DFT results

formula; space group; functional; result
Co2Ni3Rh; C2/m; DFT-r2SCAN; "Co 3d partial density of states at the Fermi level per eV per Co atom 0.73; Ni 3d partial density of states at the Fermi level per eV per Ni atom 1.02; Rh 4d partial density of states at the Fermi level per eV per Rh atom 0.55"
Ca₂Zn₃Al; Cm; DFT-r2SCAN; "Ca 3d partial density of states at the Fermi level per eV per Ca atom 0.47; Zn 3d partial density of states at the Fermi level per eV per Zn atom 0.006; Al 3p partial density of states at the Fermi level per eV per Al atom 0.38"
SrPdAuSi2; I-4m2; DFT-r2SCAN; "Sr 4d partial density of states at the Fermi level per eV per Sr atom 0.42; Pd 4d partial density of states at the Fermi level per eV per Pd atom 0.32; Au 5d partial density of states at the Fermi level per eV per Au atom 0.14; Si 3p partial density of states at the Fermi level per eV per Si atom 0.44"
SrLa₂In₃; P4/mmm; DFT-r2SCAN; "Sr 4d partial density of states at the Fermi level per eV per Sr atom 0.39; La 5d partial density of states at the Fermi level per eV per La atom 0.77; La 4f partial density of states at the Fermi level per eV per La atom 0.075; In 5s partial density of states at the Fermi level per eV per In atom 0.041; In 5p partial density of states at the Fermi level per eV per In atom 0.33"
Ni₂InSe₃; P3̄m1; DFT-r2SCAN; "Ni 3d partial density of states at the Fermi level per eV per Ni atom 0.35; In 5s partial density of states at the Fermi level per eV per In atom 0.16; In 5p partial density of states at the Fermi level per eV per In atom 0.17; Se 4p partial density of states at the Fermi level per eV per Se atom 0.23"
Y₄Pd₂Zn; R3̄m; DFT-r2SCAN; "Y 4d partial density of states at the Fermi level per eV per Y atom 0.74; Pd 4d partial density of states at the Fermi level per eV per Pd atom 0.12; Zn 3d partial density of states at the Fermi level per eV per Zn atom 0.015"
Sc3MgIn; Cmcm; DFT-r2SCAN; "Sc 3d partial density of states at the Fermi level per eV per Sc atom 0.86; In 5s partial density of states at the Fermi level per eV per In atom 0.006; In 5p partial density of states at the Fermi level per eV per In atom 0.18"
Na₃Mn₂InSe₆; C2/m; DFT-r2SCAN; "Mn 3d partial density of states at the Fermi level per eV per Mn atom 0.55; In 5s partial density of states at the Fermi level per eV per In atom 0.004; In 5p partial density of states at the Fermi level per eV per In atom 0.052; Se 4p partial density of states at the Fermi level per eV per Se atom 0.55"
Fe₉Ir₃B₄; Pm; DFT-r2SCAN; "Fe 3d partial density of states at the Fermi level per eV per Fe atom 0.59; Ir 5d partial density of states at the Fermi level per eV per Ir atom 0.47; B 2p partial density of states at the Fermi level per eV per B atom 0.13"
ZrGaAl; Pnma; DFT-r2SCAN; "Zr 4d partial density of states at the Fermi level per eV per Zr atom 0.36; Ga 4s partial density of states at the Fermi level per eV per Ga atom 0.005; Ga 4p partial density of states at the Fermi level per eV per Ga atom 0.060; Al 3p partial density of states at the Fermi level per eV per Al atom 0.059"
Pt₂Au; I4/mmm; DFT-r2SCAN; "Pt 5d partial density of states at the Fermi level per eV per Pt atom 1.52; Au 5d partial density of states at the Fermi level per eV per Au atom 0.34"
Cu₂GaTeSe₂; Cc; DFT-r2SCAN; "Cu 3d partial density of states at the Fermi level per eV per Cu atom 0.45; Ga 4s partial density of states at the Fermi level per eV per Ga atom 0.015; Ga 4p partial density of states at the Fermi level per eV per Ga atom 0.050; Te 5s partial density of states at the Fermi level per eV per Te atom 0.010; Te 5p partial density of states at the Fermi level per eV per Te atom 0.82; Se 4p partial density of states at the Fermi level per eV per Se atom 0.39"
La₆Si₇Br₃; Pmmn; DFT-r2SCAN; "La 5d partial density of states at the Fermi level per eV per La atom 0.36; La 4f partial density of states at the Fermi level per eV per La atom 0.066; Si 3p partial density of states at the Fermi level per eV per Si atom 0.14; Br 4p partial density of states at the Fermi level per eV per Br atom 0.016"
SrAg; Cmcm; DFT-r2SCAN; "Sr 4d partial density of states at the Fermi level per eV per Sr atom 0.73; Ag 4d partial density of states at the Fermi level per eV per Ag atom 0.028"
NbRe; Pm3̄m; DFT-r2SCAN; "Nb 4d partial density of states at the Fermi level per eV per Nb atom 0.15; Re 5d partial density of states at the Fermi level per eV per Re atom 0.18"
Sc₆MgMn₂; Immm; DFT-r2SCAN; "Sc 3d partial density of states at the Fermi level per eV per Sc atom 0.96; Mn 3d partial density of states at the Fermi level per eV per Mn atom 0.52"
V₄W₄Mo; I4/mmm; DFT-r2SCAN; "V 3d partial density of states at the Fermi level per eV per V atom 0.95; W 5d partial density of states at the Fermi level per eV per W atom 0.42; Mo 4d partial density of states at the Fermi level per eV per Mo atom 0.31"
Sc₃Co₂Ru; P4/mmm; DFT-r2SCAN; "Sc 3d partial density of states at the Fermi level per eV per Sc atom 0.36; Co 3d partial density of states at the Fermi level per eV per Co atom 0.24; Ru 4d partial density of states at the Fermi level per eV per Ru atom 0.24"
ScHf₂Sn; Cmcm; DFT-r2SCAN; "Sc 3d partial density of states at the Fermi level per eV per Sc atom 0.88; Hf 5d partial density of states at the Fermi level per eV per Hf atom 0.49; Sn 5s partial density of states at the Fermi level per eV per Sn atom 0.004; Sn 5p partial density of states at the Fermi level per eV per Sn atom 0.069"
Hf₃Ru; Immm; DFT-r2SCAN; "Hf 5d partial density of states at the Fermi level per eV per Hf atom 0.87; Ru 4d partial density of states at the Fermi level per eV per Ru atom 0.27"
La₃Ni₄Cu₂; C2/m; DFT-r2SCAN; "La 5d partial density of states at the Fermi level per eV per La atom 0.94; La 4f partial density of states at the Fermi level per eV per La atom 0.077; Ni 3d partial density of states at the Fermi level per eV per Ni atom 0.50; Cu 3d partial density of states at the Fermi level per eV per Cu atom 0.15"
Sr₂NiPdN; P4/mmm; DFT-r2SCAN; "Sr 4d partial density of states at the Fermi level per eV per Sr atom 0.25; Ni 3d partial density of states at the Fermi level per eV per Ni atom 0.72; Pd 4d partial density of states at the Fermi level per eV per Pd atom 0.068; N 2p partial density of states at the Fermi level per eV per N atom 0.43"
Y₂NiCu; Amm2; DFT-r2SCAN; "Y 4d partial density of states at the Fermi level per eV per Y atom 0.80; Ni 3d partial density of states at the Fermi level per eV per Ni atom 0.25; Cu 3d partial density of states at the Fermi level per eV per Cu atom 0.065"
CaCo5As3; Cmcm; DFT-r2SCAN; "Ca 3d partial density of states at the Fermi level per eV per Ca atom 0.12; Co 3d partial density of states at the Fermi level per eV per Co atom 0.51; As 4s partial density of states at the Fermi level per eV per As atom 0.012; As 4p partial density of states at the Fermi level per eV per As atom 0.13"
NdCu₂Ge₂; I4/mmm; DFT-r2SCAN; "Nd 5d partial density of states at the Fermi level per eV per Nd atom 0.40; Cu 3d partial density of states at the Fermi level per eV per Cu atom 0.090; Ge 4s partial density of states at the Fermi level per eV per Ge atom 0.020; Ge 4p partial density of states at the Fermi level per eV per Ge atom 0.25"
chromium(II) phosphide (Cr₃P₂); Pnma; DFT-r2SCAN; "Cr 3d partial density of states at the Fermi level per eV per Cr atom 0.37; P 3p partial density of states at the Fermi level per eV per P atom 0.12"
Y₅AlSe₄; I4/m; DFT-r2SCAN; "Y 4d partial density of states at the Fermi level per eV per Y atom 0.49; Al 3p partial density of states at the Fermi level per eV per Al atom 0.24; Se 4p partial density of states at the Fermi level per eV per Se atom 0.059"
Ba2YTiO6; Fm-3m; DFT-r2SCAN; "Ba 5d partial density of states at the Fermi level per eV per Ba atom 0.047; Y 4d partial density of states at the Fermi level per eV per Y atom 0.021; Ti 3d partial density of states at the Fermi level per eV per Ti atom 0.010; O 2p partial density of states at the Fermi level per eV per O atom 0.71"
BaHg₆; Pnma; DFT-r2SCAN; "Ba 5d partial density of states at the Fermi level per eV per Ba atom 0.92; Hg 5d partial density of states at the Fermi level per eV per Hg atom 0.008"
HfMnZn₄; F4̄3m; DFT-r2SCAN; "Hf 5d partial density of states at the Fermi level per eV per Hf atom 0.95; Mn 3d partial density of states at the Fermi level per eV per Mn atom 0.79; Zn 3d partial density of states at the Fermi level per eV per Zn atom 0.011"
Cs₃Pu₄Br₁₂; Im3̄; r²SCAN+U; "Pu 6d partial density of states at the Fermi level per eV per Pu atom 0.033; Pu 5f partial density of states at the Fermi level per eV per Pu atom 3.00; Br 4p partial density of states at the Fermi level per eV per Br atom 0.031"
Sc₃TiRu₄; P4/mmm; DFT-r2SCAN; "Sc 3d partial density of states at the Fermi level per eV per Sc atom 0.38; Ti 3d partial density of states at the Fermi level per eV per Ti atom 0.47; Ru 4d partial density of states at the Fermi level per eV per Ru atom 0.51"